Calculated properties

Ge5C3 (Cm, no. 8)
functional: rev-vdW-DF2
density of electronic states g(E) within roughly 0.2 eV on either side of the Fermi level: 0.120 states/eV per atom

AgCuAu2Sn2 (Immm, no. 71)
functional: DFT (PBE)
density of electronic states g(E) within roughly 0.2 eV on either side of the Fermi level: 0.353 states/eV per atom